Computed values

YScPd4Sn2 [R-3m], (11-20) surface, 11.6 Å film
functional: DFT-PBEsol
surface formation energy: 1.2 J/m2